Calculated properties

Compound & Space group & Functional & Result \\
\hline
ThPaSi2O8 & I-4m2 & r²SCAN shifted to the HSE06 gap & long-wavelength refractive index 1.79; ε$_{inf}$ 3.22; refractive index at a wavelength of 589 nm 1.81; long-wavelength Δn 0.046; 589 nm birefringence 0.046; Abbe number V$_{d}$ 57 \\
LaMoN3 & C2/c & r²SCAN shifted to the HSE06 gap & long-wavelength refractive index 2.68; ε$_{inf}$ 7.18; refractive index at a wavelength of 589 nm 2.89; long-wavelength Δn 0.259; 589 nm birefringence 0.313; Abbe number V$_{d}$ 9.3 \\
Cs$_{2}$K$_{4}$Mg$_{2}$O$_{5}$ & C2/m & r²SCAN shifted to the HSE06 gap & long-wavelength refractive index 1.72; ε$_{inf}$ 2.96; refractive index at a wavelength of 589 nm 1.77; long-wavelength Δn 0.051; 589 nm birefringence 0.057; Abbe number V$_{d}$ 20 \\
Np$_{3}$S$_{5}$ & Pnma & r²SCAN shifted to the HSE06 gap & long-wavelength refractive index 3.09; ε$_{inf}$ 9.55; refractive index at a wavelength of 589 nm 3.01; long-wavelength Δn 0.189; 589 nm birefringence 0.208; E$_{onset}$ (direct absorption, α = 1/μm) 1.17 eV \\
Cs2TlInBr6 & Fm-3m & r²SCAN+rVV10 shifted to the HSE06 gap & long-wavelength refractive index 1.96; ε$_{inf}$ 3.84; refractive index at a wavelength of 589 nm 2.09; E$_{onset}$ (direct absorption, α = 1/μm) 3.05 eV; calculated blueshift of the absorption onset from the bandgap 0.79 eV; E$_{onset}$ (direct absorption, α = 10/μm) 3.05 eV \\
Sr$_{2}$BiAlO$_{6}$ & P2$_{1}$/c & r²SCAN shifted to the HSE06 gap & long-wavelength refractive index 2.06; ε$_{inf}$ 4.24; refractive index at a wavelength of 589 nm 2.16; long-wavelength Δn 0.018; 589 nm birefringence 0.018; E$_{onset}$ (direct absorption, α = 1/μm) 2.89 eV \\
Cs$_{2}$Cd$_{2}$Te$_{2}$S & C2/m & r²SCAN+rVV10 shifted to the HSE06 gap & long-wavelength refractive index 2.31; ε$_{inf}$ 5.34; refractive index at a wavelength of 589 nm 2.52; long-wavelength Δn 0.098; 589 nm birefringence 0.173; E$_{onset}$ (direct absorption, α = 1/μm) 2.61 eV \\
KLiPa$_{2}$S$_{5}$ & I4/mcm & r²SCAN shifted to the HSE06 gap & long-wavelength refractive index 3.39; ε$_{inf}$ 11.5; refractive index at a wavelength of 589 nm 2.03; long-wavelength Δn 1.348; 589 nm birefringence 0.696; E$_{onset}$ (direct absorption, α = 1/μm) 0.83 eV \\